Computed values

Calculations on the reaction NH3(g) → NH2* + H* (dissociative adsorption; NH2 goes to the Ga atom and H to the Sb atom) at two bonded surface atoms (bare Ga and bare Sb) on clean GaSb(110) (1.58 nm² cell) with r²SCAN+rVV10 yield a length of the new N-Ga bond in the product of 1.83 Å and a length of the new H-Sb bond in the product of 1.75 Å.